First-principles data

## HfGa in C2/c, no spin
r2SCAN results
ρ: 11.08 g/cm^3
cohesive energy (E_coh): 5.11 eV atom⁻¹
electronic density of states at the Fermi level N(EF): 0.436 per eV per atom

## CoGaAl₂ in C2/m
r2SCAN results
ρ: 5.31 g/cm^3
energy relative to the most stable decomposition products: 14 meV per atom
cohesive energy (E_coh): 4.00 eV atom⁻¹
electronic density of states at the Fermi level N(EF): 0.23 per eV per atom

## ScCr₂As₂ in Cmcm
r²SCAN+rVV10 results
ρ: 5.79 g/cm^3
energy relative to the most stable decomposition products: 121 meV per atom
cohesive energy (E_coh): 4.25 eV atom⁻¹
electronic density of states at the Fermi level N(EF): 0.48 per eV per atom

## FeSn2 in I4/mcm
r2SCAN results
ρ: 8.45 g/cm^3
energy relative to the most stable decomposition products: 124 meV per atom
cohesive energy (E_coh): 3.60 eV atom⁻¹
electronic density of states at the Fermi level N(EF): 0.18 per eV per atom

## Mn₂ZnGa in P4/mmm
r2SCAN results
ρ: 7.14 g/cm^3
cohesive energy (E_coh): 2.84 eV atom⁻¹
electronic density of states at the Fermi level N(EF): 0.421 per eV per atom

## Fe₁₁CuAl₂₂ in P4/mmm
r2SCAN results
ρ: 4.93 g/cm^3
energy relative to the most stable decomposition products: 3 meV per atom
cohesive energy (E_coh): 4.20 eV atom⁻¹
electronic density of states at the Fermi level N(EF): 0.05 per eV per atom

## Mg₄In₁₄Sb₁₇ in Cm
r²SCAN+rVV10 results
ρ: 5.29 g/cm^3
energy relative to the most stable decomposition products: 28 meV per atom
cohesive energy (E_coh): 2.84 eV atom⁻¹
electronic density of states at the Fermi level N(EF): 0.19 per eV per atom

## Ir₂O₃ (iridium sesquioxide) in Pm
r2SCAN results
ρ: 12.92 g/cm^3
energy relative to the most stable decomposition products: 72 meV per atom
cohesive energy (E_coh): 5.34 eV atom⁻¹
electronic density of states at the Fermi level N(EF): 0.55 per eV per atom

## SrGdMnGeO₆ in P2₁
r²SCAN+U results
ρ: 6.81 g/cm^3
energy relative to the most stable decomposition products: 53 meV per atom

## TaVSbTe₆ in P1̄
r²SCAN+rVV10 results
ρ: 7.11 g/cm^3
energy relative to the most stable decomposition products: 49 meV per atom
cohesive energy (E_coh): 3.77 eV atom⁻¹
electronic density of states at the Fermi level N(EF): 0.26 per eV per atom

## HfRu2Te6 in Pnnm
r²SCAN+rVV10 results
ρ: 8.11 g/cm^3
energy relative to the most stable decomposition products: 216 meV per atom
cohesive energy (E_coh): 4.29 eV atom⁻¹
electronic density of states at the Fermi level N(EF): 0.39 per eV per atom

## Ge₂S₄F in C222₁
r²SCAN+rVV10 results
ρ: 3.06 g/cm^3
energy relative to the most stable decomposition products: 28 meV per atom
cohesive energy (E_coh): 3.78 eV atom⁻¹